Simulation summary

We ran optB88-vdW//rev-vdW-DF2 on SiH3SiHSiH3 adsorbed on Si-terminated tetragonal MoSi2(112) precovered with 5.6 I per nm² (1.24 nm² cell) (remark: the same calculation in rev-vdW-DF2 missed its lab check on clean surfaces; the surface itself rearranges; the layer rearranges into a higher form than its reference, and a lower one may exist; the search may have missed a lower arrangement of the layer) and found that its formation energy with SiH4(g) and H2(g) as reference states is -0.10 eV and its adsorption energy difference from the bare surface (positive if weaker) is 1.02 eV.
When interstitial H near the interface of Si3N4 on Si(111) (5.4 Å into the amorphous Si3N4 from interface 1, bonded to 1 N at charge +1, bonded to 1 Si at charge -1, Fermi level at the VBM of Si, against H2 molecules) is calculated with HISS (remark: one site in one model; its depth differs with its charge; not checked against measurements), the ΔHf (q = -1) is 2.23 eV.